Simulation summary

[r2SCAN] monoclinic K3Ba2RuO6 in No. 12: electron DOS effective mass = 14 m_0, electron effective density of states (Nc) at 300 K = 1.4e+21 cm⁻³, energy separation to the next conduction band of the same spin = 0.00 eV, valence-band hole effective mass = 7.1 m_0, hole DOS mass m_dh = 10 m_0, valence band effective density of states N_v at 300 K = 8e+20 cm⁻³
[r2SCAN+rVV10] C20H13BrO2S in P-1: formation energy = 0.0 eV per atom
[r2SCAN] orthorhombic Y4Pd3Au in No. 25: free-carrier plasma energy without interband screening = 4.17 eV, minimum Drude plasma frequency over polarization directions = 3.10 eV, ħω of the lowest plasmon = 11.83 eV, localised surface plasmon Q factor (−ε_1/ε_2) for 633 nm light = 0.26, total solar absorptance of an opaque surface = 41 %, visible light transmittance of a 10 nm film = 34 %
[r2SCAN+rVV10] In2GeTe6 in C2/c: calculated band gap E_g = 0.9 eV
[HSE06] monoclinic CsTaI6 in No. 15: calculated minimum direct energy gap = 1.65 eV, calculated band gap in the presence of spin-orbit coupling = 1.27 eV, calculated smallest direct gap including spin–orbit coupling (SOC) = 1.27 eV
[HSE06] Ba3As4O in P21/c: calculated band gap E_g = 1.0 eV
[r2SCAN] Sr2Pd4CuSi3 in P-4m2 (remark: metallic, and in good metals electrons carry most of the heat): Pugh's ductility index (B/G) = 3.37, longitudinal wave velocity = 4.66 km/s, transverse sound velocity = 2.15 km/s, average sound velocity = 2.42 km/s, Debye temperature (Θ_D) = 273 K, minimum phonon thermal conductivity = 0.71 W m⁻¹ K⁻¹
[r2SCAN+rVV10] Cs3La2BiTe6 in C2/m: barycentre of the filled part of the Bi 6s band referenced to the valence band edge E_v = -10.16 eV, 6p-projected electron count per Bi site in the occupied bands = 2.4, 5s-projected electron count per Te site in the occupied bands = 1.8, barycentre of the filled part of the Te 5s band referenced to the valence band edge E_v = -9.57 eV, 5p-projected electron count per Te site in the occupied bands = 4.8, barycentre of the filled part of the Te 5p band referenced to the valence band edge E_v = -1.02 eV
[r2SCAN] hexagonal Y3WAl3Ge2 in No. 189: magnitude of the spin contribution to the tungsten magnetic moment in the presence of SOC = 0.96 μB
[r2SCAN+rVV10] rhombohedral Na4UPu3Se8 in No. 166: magnitude of the spin contribution to the uranium magnetic moment in the presence of SOC = 2.38 μB, magnitude of the spin contribution to the plutonium magnetic moment in the presence of SOC = 4.71 μB, net spin magnetic moment including spin–orbit interaction = 17.45 μB per formula unit
[r2SCAN] trigonal ScInWO6 in No. 163: r2SCAN E_g w/o SOC = 3.06 eV
[r2SCAN] tetragonal CoNiGa2 in No. 123: maximum ρλ over the transport axes = 10.6 ×10⁻¹⁶ Ω m², transport spin polarization P_t = 54 %
[HSE06] cubic Na4BaHg3F12 in No. 204: calculated band gap E_g = 4.0 eV
[r2SCAN] Zr2Ir3Al in P63/mmc, 193Ir Mössbauer spectrum: isomer shift (IS) at the Ir site relative to Ir metal = 0.79 mm/s
[r2SCAN] Sr2Ir3PtGa4 in P-4m2, 193Ir Mössbauer spectrum: site-averaged isomer shift δ_IS (rel. to Ir metal) = 0.62 mm/s
[r2SCAN] tetragonal Rb3ReH8 in No. 121: electron DOS effective mass = 0.95 m_0, electron effective density of states (Nc) at 300 K = 2.3e+19 cm⁻³, splitting between the lowest and second-lowest conduction bands = 0.52 eV, valence-band hole effective mass = 13 m_0, hole DOS mass m_dh = 20 m_0, valence band effective density of states N_v at 300 K = 2.3e+21 cm⁻³
[r2SCAN] tetragonal Fe4Ni15Si in No. 123: total magnetic moment per atom = 1.1 Bohr magnetons per atom
[r2SCAN] monoclinic TlFe2S3 in No. 11: electron DOS effective mass = 8.2 m_0, electron effective density of states (Nc) at 300 K = 5.9e+20 cm⁻³, energy separation to the next conduction band of the same spin = 0.00 eV, valence-band hole effective mass = 2.4 m_0, hole DOS mass m_dh = 2.3 m_0, valence band effective density of states N_v at 300 K = 8.5e+19 cm⁻³
[r2SCAN] Ti6Ni5Cu in P-1: average Bader charge of Ti = 1.28 e, average Bader charge of Ni = -1.32 e, average Bader charge of Cu = -1.03 e
[r2SCAN] cubic PdAgAuBi in No. 216: 4d-projected electron count per Pd site in the occupied bands = 9.5, occupied Pd 4d band center relative to the Fermi level = -2.58 eV, 4d-projected electron count per Ag site in the occupied bands = 9.9, occupied Ag 4d band center relative to the Fermi level = -4.74 eV, 5d-projected electron count per Au site in the occupied bands = 9.7, occupied Au 5d band center relative to the Fermi level = -4.79 eV
[r2SCAN+rVV10] monoclinic Pb(XeF2)3(PF6)2 in No. 12: energy above hull (E_hull) = 0.0 meV atom⁻¹, atomisation energy per atom = 3.13 eV per atom, calculated density = 4.39 g/cm³, formation energy with SOC = -2.034 eV per atom
[r2SCAN+U] Sr2Co2O5 in Cm: elastic constant C44 = 34.4 GPa, elastic constant C55 = 32.1 GPa, elastic constant C66 = 47.1 GPa, elastic constant C15 = -10.6 GPa, elastic constant C25 = -1.5 GPa, elastic constant C35 = -2.4 GPa
[r2SCAN] tetragonal YRuIrGe2 in No. 119: principal EFG component V_zz at the Y site = -6.56 ×10²¹ V/m², EFG asymmetry parameter η at the Y site = 0.00, principal EFG component V_zz at the Ge site = 4.58 ×10²¹ V/m², EFG asymmetry parameter η at the Ge site = 0.50, Ge NQCC (absolute value) = 21.7 MHz, highest NQR transition frequency for Ge = 3.54 MHz
[r2SCAN] trigonal La6Ag2Zn in No. 164: maximum ρλ over the transport axes = 23.8 ×10⁻¹⁶ Ω m²
[r2SCAN+rVV10] cubic CePtBi in No. 216: Pugh's ductility index (B/G) = 2.37, longitudinal wave velocity = 3.54 km/s, transverse sound velocity = 1.84 km/s, average sound velocity = 2.06 km/s, Debye temperature (Θ_D) = 205 K, minimum phonon thermal conductivity = 0.45 W m⁻¹ K⁻¹
[r2SCAN] rhombohedral CeBiSe2F2 in No. 166: electron effective mass m* = 0.70 m_0
[r2SCAN] trigonal Sr2NiSn6 in No. 164: CIE 1976 lightness = 83, color coordinate a* = 1, b* = 1, colour coordinate C* (CIELAB) = 1
[r2SCAN+rVV10] hexagonal SrNiSb in No. 194: bulk elastic modulus = 64 GPa
[r2SCAN] tetragonal Ba2Pd5P in No. 107: Ba 5d contribution to N(E_F) in states per eV per Ba atom = 0.099, Pd 4d contribution to N(E_F) in states per eV per Pd atom = 0.20, P 3p contribution to N(E_F) in states per eV per P atom = 0.38
[r2SCAN] ZrTi3C2Se2 in P3m1: average volume per atom = 14 Å^3/atom
[r2SCAN+U] monoclinic KGeWO5 in No. 15: electron effective mass m* = 1.90 m_0
[r2SCAN] tetragonal SiO2 in No. 140: hole effective mass in the ab plane = 7.3 m_0, effective hole mass along the crystallographic c axis = 1.2 m_0